Simulation summary

non-crystalline InGaZnO4, Ga atom (bonded to 4 O at 1.83 to 1.93 Å) (the lower in coupling of 2 such), defect-free, quenched sample 3
functional: r2SCAN
remark: such values missed their lab check; a learned potential made the glass
⁷¹Ga quadrupole coupling C_Q (eQV_zz/h): 10.7 MHz
asymmetry parameter η of the electric field gradient tensor: 0.31